Computed values

amorphous In-Ga oxide (In:Ga = 3:1), In atom (bonded to 5 O and 1 H; to 6 O without the defect; 2.12 Å from the defect) at an O vacancy holding one H (charge +1; as H on metal; the missing O was bonded to 4 In; nearest metals In at 2.2 Å, In at 2.3 Å, In at 2.3 Å, In at 2.4 Å and In at 3.6 Å) by LAK on r2SCAN geometries (remark: such values missed their lab check, which had only other elements; a learned potential made the glass; the sign means little, as η is near 1) → ¹¹⁵In NMR quadrupolar coupling parameter C_Q -244 MHz
a-InZnO (In:Zn = 5:1), In atom (bonded to 5 O at 2.11 to 2.28 Å), non-defective cell, melt-quench realization 4 by LAK on r2SCAN geometries (remark: such values missed their lab check, which had only other elements; a learned potential made the glass) → ¹¹⁵In NMR quadrupolar coupling parameter C_Q 302 MHz
a-InZnO (In:Zn = 1:1), In atom (bonded to 6 O at 2.07 to 2.62 Å), non-defective cell, melt-quench realization 7 by r2SCAN with semicore states (remark: such values missed their lab check, which had only other elements; a learned potential made the glass) → ¹¹⁵In NMR quadrupolar coupling parameter C_Q 303 MHz
a-InZnO (In:Zn = 2:1), In atom (bonded to 5 O; 3.14 Å from the defect) at an O vacancy (charge +2; the missing O was bonded to 2 In and 1 Zn; nearest metals In at 2.4 Å, Zn at 2.6 Å, In at 2.8 Å, In at 3.0 Å and In at 3.1 Å) by HSE06 on r2SCAN geometries (remark: such values missed their lab check, which had only other elements; a learned potential made the glass) → ¹¹⁵In NMR quadrupolar coupling parameter C_Q 272 MHz
In-Ga-Zn oxide (amorphous, 2:1:2 metal atomic ratio), In atom (bonded to 5 O; 3.23 Å from the defect) at interstitial H (charge -1; as a hydroxyl; nearest metals In at 2.6 Å, In at 2.7 Å, Ga at 2.7 Å, In at 2.8 Å and In at 3.0 Å) by LAK on r2SCAN geometries (remark: such values missed their lab check, which had only other elements; a learned potential made the glass; it may ionize in a larger cell; metals trap two of the electrons, and in HSE06 such forms are almost never as stable as charge +1; includes a lasting rearrangement of the glass) → ¹¹⁵In NMR quadrupolar coupling parameter C_Q -206 MHz
In$_2$O$_3$ (amorphous), In atom (bonded to 5 O; 2.71 Å from the defect) at interstitial H (charge +1; as a hydroxyl; nearest metals In at 2.6 Å, In at 2.7 Å, In at 2.7 Å, In at 2.9 Å and In at 2.9 Å) by DFT-r2SCAN (remark: such values missed their lab check, which had only other elements; a learned potential made the glass) → ¹¹⁵In NMR quadrupolar coupling parameter C_Q 159 MHz, electric field gradient asymmetry parameter 0.66
a-InGaO (In:Ga = 2:1), In atom (bonded to 7 O; to 6 O without the defect; 2.56 Å from the defect) at interstitial H (charge +1; as a hydroxyl; nearest metals In at 2.5 Å, In at 2.6 Å, Ga at 2.6 Å, In at 3.0 Å and In at 3.3 Å) by DFT-r2SCAN (remark: such values missed their lab check, which had only other elements; a learned potential made the glass; the sign means little, as η is near 1) → ¹¹⁵In NMR quadrupolar coupling parameter C_Q 245 MHz, electric field gradient asymmetry parameter 0.90
In-Ga-Zn oxide (amorphous, 3:2:1 metal atomic ratio), In atom (bonded to 6 O; 2.67 Å from the defect) at interstitial H (charge -1; as a hydroxyl; nearest metals Ga at 2.5 Å, In at 2.7 Å, In at 2.9 Å, In at 2.9 Å and In at 3.0 Å) by LAK on r2SCAN geometries (remark: such values missed their lab check, which had only other elements; a learned potential made the glass; it may ionize in a larger cell; metals trap two of the electrons, and in HSE06 such forms are almost never as stable as charge +1; includes a lasting rearrangement of the glass) → ¹¹⁵In NMR quadrupolar coupling parameter C_Q 44 MHz
In-Ga-Zn oxide (amorphous, 3:1:1 metal atomic ratio), In atom (bonded to 5 O and 1 H; to 6 O without the defect; 1.99 Å from the defect) at an O vacancy holding two H (charge 0; as two H on metals; the missing O was bonded to 4 In; nearest metals In at 2.1 Å, In at 2.2 Å, In at 2.4 Å, In at 2.6 Å and In at 3.8 Å) by LAK on r2SCAN geometries (remark: such values missed their lab check, which had only other elements; a learned potential made the glass; the structure isn't a minimum in HSE06) → ¹¹⁵In NMR quadrupolar coupling parameter C_Q 137 MHz
a-InZnO (In:Zn = 1:5), In atom (bonded to 4 O and 1 H; to 5 O without the defect; 1.82 Å from the defect) at an O vacancy holding one H (charge -1; as H on metal; the missing O was bonded to 1 In and 3 Zn; nearest metals Zn at 1.7 Å, Zn at 1.9 Å, In at 2.1 Å, Zn at 2.6 Å and Zn at 2.9 Å) by DFT-r2SCAN (remark: such values missed their lab check, which had only other elements; a learned potential made the glass; it may ionize in a larger cell; metals trap two of the electrons, and in HSE06 such forms are almost never as stable as charge +1) → ¹¹⁵In NMR quadrupolar coupling parameter C_Q -317 MHz, electric field gradient asymmetry parameter 0.63
In-Ga-Zn oxide (amorphous, 2:1:3 metal atomic ratio), In atom (bonded to 6 O; 2.80 Å from the defect) at interstitial H (charge -1; as a hydroxyl; nearest metals Zn at 2.5 Å, Zn at 2.6 Å, In at 2.8 Å, Ga at 3.0 Å and In at 3.2 Å) by DFT-r2SCAN (remark: such values missed their lab check, which had only other elements; a learned potential made the glass; it may ionize in a larger cell; metals trap two of the electrons, and in HSE06 such forms are almost never as stable as charge +1; includes a lasting rearrangement of the glass; the sign means little, as η is near 1) → ¹¹⁵In NMR quadrupolar coupling parameter C_Q -196 MHz, electric field gradient asymmetry parameter 0.90
low-density amorphous InGaZnO$_4$ (5.53 g/cm³), In atom (bonded to 6 O; 3.23 Å from the defect) at interstitial H (charge +1; as a hydroxyl; nearest metals In at 2.5 Å, In at 2.6 Å, Ga at 2.9 Å, In at 3.2 Å and In at 3.5 Å) by HSE06 on r2SCAN geometries (remark: such values missed their lab check, which had only other elements; a learned potential made the glass) → ¹¹⁵In NMR quadrupolar coupling parameter C_Q 212 MHz
amorphous In-Ga oxide (In:Ga = 1:1), In atom (bonded to 6 O; 3.78 Å from the defect) at interstitial H (charge +1; as a hydroxyl; nearest metals In at 2.4 Å, Ga at 2.4 Å, Ga at 2.5 Å, In at 2.6 Å and In at 3.8 Å) by DFT-r2SCAN (remark: such values missed their lab check, which had only other elements; a learned potential made the glass) → ¹¹⁵In NMR quadrupolar coupling parameter C_Q -231 MHz, electric field gradient asymmetry parameter 0.19
In-Ga-Zn oxide (amorphous, 2:3:1 metal atomic ratio), In atom (bonded to 5 O; 2.20 Å from the defect) at an O vacancy (charge +2; the missing O was bonded to 3 In; nearest metals In at 2.2 Å, In at 2.4 Å, In at 2.7 Å, Ga at 2.8 Å and Zn at 3.3 Å) by LAK on r2SCAN geometries (remark: such values missed their lab check, which had only other elements; a learned potential made the glass) → ¹¹⁵In NMR quadrupolar coupling parameter C_Q 210 MHz
a-InZnO (In:Zn = 1:2), In atom (bonded to 6 O at 2.15 to 2.27 Å), non-defective cell, melt-quench realization 7 by LAK on r2SCAN geometries (remark: such values missed their lab check, which had only other elements; a learned potential made the glass) → ¹¹⁵In NMR quadrupolar coupling parameter C_Q 87 MHz
In-Ga-Zn oxide (amorphous, 4:1:1 metal atomic ratio), In atom (bonded to 5 O; to 6 O without the defect; 2.55 Å from the defect) at an O vacancy (charge +2; the missing O was bonded to 3 In and 2 Zn; nearest metals In at 2.3 Å, Zn at 2.5 Å, In at 2.5 Å, Zn at 2.5 Å and In at 2.6 Å) by HSE06 on r2SCAN geometries (remark: such values missed their lab check, which had only other elements; a learned potential made the glass; includes a lasting rearrangement of the glass) → ¹¹⁵In NMR quadrupolar coupling parameter C_Q 226 MHz